DFT results

[rev-vdW-DF2] SnW3S4Se4 (space group Pm): DOS within ~0.4 eV of EF = 0.222 states/eV per atom
[DFT (r2SCAN)] Y4As3Te (space group Pmmm), P on the Te site, 1 out of 4: DOS within ~0.4 eV of EF = 0.199 states/eV per atom
[DFT (r2SCAN)] Ta2FeB2 (space group P4/mbm): DOS within ~0.4 eV of EF = 0.346 states/eV per atom, electron spin polarization in an energy window around EF = 24.66 %, maximum spin magnetic moment on a single atom = 1.990 Bohr magnetons
[DFT (PBEsol)] WAl3 (space group Pmm2), Mn substituting for W, 1 in 8: DOS within ~0.4 eV of EF = 0.362 states/eV per atom, electron spin polarization in an energy window around EF = -2.45 %, total magnetization of the cell = 2.112 Bohr magnetons, maximum spin magnetic moment on a single atom = 2.180 Bohr magnetons
[DFT (r2SCAN)] Ni10Pd2Pt2CoMn (space group I4/mmm): DOS within ~0.4 eV of EF = 0.939 states/eV per atom, electron spin polarization in an energy window around EF = -59.50 %, maximum spin magnetic moment on a single atom = 3.724 Bohr magnetons, mixing energy relative to CoPtPdNi5 and MnPtPdNi5 in the P4/mmm structure = -4.975 meV per atom
[mBEEF] RhZr6Sb2 (space group P31m), neutral interstitial H atom, cell size N_atoms = 27: DOS within ~0.4 eV of EF = 0.745 states/eV per atom
[DFT (PBEsol)] Si4CSn3 (space group Pmm2): DOS within ~0.4 eV of EF = 0.216 states/eV per atom
[r2SCAN+SOC] Ba2CuZnO4 (space group P4/mmm), Li substituting for Cu, 1 in 4: DOS within ~0.4 eV of EF = 0.067 states/eV per atom
[DFT (PBEsol)] Ti4Ni2O (space group Fd-3m), Mn substituting for Ti (16-fold site), 1 in 16: DOS within ~0.4 eV of EF = 1.044 states/eV per atom, electron spin polarization in an energy window around EF = -5.86 %, total magnetization of the cell = 1.919 Bohr magnetons, maximum spin magnetic moment on a single atom = 3.053 Bohr magnetons
[hybrid DFT (HSE06)] La3CaTe4 (space group P63/mmc), Se on the Te site (next to 3 Ca and 3 La), with 12.5% selenium: DOS within ~0.4 eV of EF = 0.442 states/eV per atom
[hybrid DFT (HSE06)] Rh4La2Ge3Si (space group P-4m2), neutral Ge on the Si site, cell size N_atoms = 40: DOS within ~0.4 eV of EF = 0.458 states/eV per atom
[hybrid DFT (HSE06)] Cr2YO6 (space group P-31m), Mn on the Cr site, 1 out of 6: DOS within ~0.4 eV of EF = 0.113 states/eV per atom, electron spin polarization in an energy window around EF = 100 %, total magnetization of the cell = 10 Bohr magnetons, maximum spin magnetic moment on a single atom = 2.728 Bohr magnetons
[hybrid DFT (HSE06)] Zr3Cu4Si4 (space group C2/m): DOS within ~0.4 eV of EF = 0.330 states/eV per atom
[DFT (PBEsol)] RuMoWV (space group F-43m): DOS within ~0.4 eV of EF = 1.003 states/eV per atom
[r2SCAN+SOC] Ge3C2 (space group I-4m2), neutral Ge vacancy (site 4 of 4), 50-atom cell: DOS within ~0.4 eV of EF = 0.002 states/eV per atom
[BEEF-vdW] Sn4Ge3 (space group P1), neutral Ge vacancy (site 5 of 6), cell size N_atoms = 28: DOS within ~0.4 eV of EF = 0.281 states/eV per atom
[r2SCAN+D3(BJ)-ATM] VZrHfS6 (space group R3): DOS within ~0.4 eV of EF = 0.346 states/eV per atom, electron spin polarization in an energy window around EF = 84.48 %, maximum spin magnetic moment on a single atom = 1.179 Bohr magnetons
[r2SCAN+D3(BJ)-ATM] VWSn (space group I4/mmm): DOS within ~0.4 eV of EF = 0.764 states/eV per atom
[revTPSS] BiPb3Pt (space group P42/mnm): DOS within ~0.4 eV of EF = 0.434 states/eV per atom
[DFT (r2SCAN)] RhPt5In2 (space group Pbam), Au substituting for Rh, 1 in 4: DOS within ~0.4 eV of EF = 0.701 states/eV per atom
[DFT (r2SCAN)] InSc2N (space group Cmcm), neutral Sc vacancy (4-fold site), cell size N_atoms = 32: DOS within ~0.4 eV of EF = 0.491 states/eV per atom
[rev-vdW-DF2] mitrofanovite Pt3Te4: DOS within ~0.4 eV of EF = 0.335 states/eV per atom
[hybrid DFT (HSE06)] Sn3Ge7C2 (space group Cm): DOS within ~0.4 eV of EF = 0.108 states/eV per atom
[r2SCAN-L] MoN (space group Pm-3m), neutral N vacancy, 24-atom cell: DOS within ~0.4 eV of EF = 0.462 states/eV per atom
[hybrid DFT (HSE06)] AuNiV2 (space group P4/mmm), neutral Ni vacancy, cell size N_atoms = 32: DOS within ~0.4 eV of EF = 0.644 states/eV per atom
[DFT (PBEsol)] Fe3Mg2P (space group R-3m), In on the Mg site, with 25% indium (remark: not the ground state): DOS within ~0.4 eV of EF = 0.715 states/eV per atom, electron spin polarization in an energy window around EF = -40.60 %, total magnetization of the cell = 9.147 Bohr magnetons, maximum spin magnetic moment on a single atom = 1.633 Bohr magnetons
[DFT (PBEsol)] Ti3Sc5As8 (space group Cm): DOS within ~0.4 eV of EF = 0.445 states/eV per atom, mixing energy relative to ScAs and TiAs in the P63/mmc structure = 32.76 meV per atom
[DFT (PBEsol)] rock-salt ScSe, Ti on the Sc site, 1 out of 16: DOS within ~0.4 eV of EF = 0.655 states/eV per atom, electron spin polarization in an energy window around EF = 1.61 %
[hybrid DFT (HSE06)] Pt6Pd2B (space group Fm-3m), Zn substituting for Pt, 1 in 24: DOS within ~0.4 eV of EF = 0.824 states/eV per atom
[DFT (PBEsol)] Mn2Cr3V3 (space group Pmmm), Sn on the Cr site (next to 2 Cr and 6 V), 1 out of 12: DOS within ~0.4 eV of EF = 0.653 states/eV per atom
[HSE12s] NbS (space group P-3m1): DOS within ~0.4 eV of EF = 0.501 states/eV per atom
[hybrid DFT (HSE06)] TiTaWRu (space group P4mm), neutral W vacancy, 32-atom cell: DOS within ~0.4 eV of EF = 0.540 states/eV per atom